{"compound": "reaction Ru(cymene)(tmm)* → Ru(CH2C(CH)CH2)(cymene)* + H* on Ru(0001) precovered with 1.9 tmm per nm²", "system": "1.59 nm² cell, cymene: p-cymene, tmm: trimethylenemethane", "method": "r2SCAN+rVV10//rev-vdW-DF2", "remark": "the same calculation in rev-vdW-DF2 missed its lab check on clean surfaces' barriers; the barrier may be too low, as DFT didn't follow the whole path; any barrier to entering the layer is left out", "transition-state energy relative to the gas-phase reactant [eV]": -0.97}
{"compound": "the reaction Ir(hfac)(CO)2* → Ir(CO)2* + hfac* on Ir(211) precovered with 7.7 CO per nm²", "system": "1.82 nm² cell, hfac: hexafluoroacetylacetonate", "method": "r2SCAN+rVV10//rev-vdW-DF2", "remark": "the same calculation in rev-vdW-DF2 missed its lab check on clean surfaces' barriers; only an estimate, as no saddle converged", "transition-state energy relative to the gas-phase reactant [eV]": -1.83, "E_TS(covered) − E_TS(clean), both relative to the gas phase [eV]": 2.84}
{"compound": "the reaction (CH3)3CNH2* → CH3C(CH2)(CH3)NH2* + H* on Mo(110) precovered with 8.0 Cl per nm²", "system": "1.12 nm² cell", "method": "optB88-vdW//rev-vdW-DF2", "remark": "the same calculation in rev-vdW-DF2 missed its lab check on clean surfaces' barriers; the barrier may be too high, as the path starts above the reactants' lowest state", "transition-state energy relative to the gas-phase reactant [eV]": 1.01, "E_TS(covered) − E_TS(clean), both relative to the gas phase [eV]": 1.70}
{"compound": "the reaction Rh(C2H4)2(acac)* → Rh(CH3C(O)CHC(CH2)O)(C2H4)2* + H* on Rh(111) precovered with 6.4 CH3 per nm²", "system": "1.57 nm² cell, acac: acetylacetonate", "method": "rev-vdW-DF2", "remark": "this method missed its lab check on clean surfaces' barriers; the barrier may be too high, as the path starts above the reactants' lowest state; any barrier to entering the layer is left out", "transition-state energy relative to the gas-phase reactant [eV]": 0.11}